crystal, space group, system, theory, magnetic moment on the Au atom [μB]
Ni (nickel), Fm-3m, "Au solute atom at the (111) surface, vicinal (332) face without reconstruction, 11.3 Å terraces separated by close-packed B ledges (triangular microfacets), one ledge-attached Au adatom per 7.3 Å of ledge", DFT-PBEsol, 0.0